DFT results

At the AM05 level, NbVRu in Cm, monoclinic (remark: doubtful: it includes the strain energy of another functional's geometry) shows a mixing energy relative to V2Ru and Nb2Ru in the I4/mmm structure of 43.79 meV/atom.
According to PBEsol, Rh2CuAl2 in P3m1, trigonal has a formation enthalpy of -0.5 eV per atom.
According to GW (G₀W₀@PBEsol), tetragonal scheelite BVO ((001) plane strained biaxially by -2%) has a calculated minimum direct band gap of 3.591 eV.
According to r2SCAN, Cu3In3SiSe8 in P-4, tetragonal has a calculated energy gap of 0.7 eV.